Simulation summary

At the r2SCAN+rVV10 level, a free-standing (01-11) film of 6 cation layers cut from hexagonal (P-3m1) La2O3 (indexed on a 3.9 × 3.9 × 6.1 Å cell, 2×1 cell, with 3 NH3 taken up on each face per 55 Å² cell) (remark: not checked against measurements) shows a bond length averaged over cation layer 1 as counted from each of the two surfaces of 2.471 Å, a bond length averaged over cation layer 2 as counted from each of the two surfaces of 2.446 Å and a bond length averaged over cation layer 3 as counted from each of the two surfaces of 2.448 Å.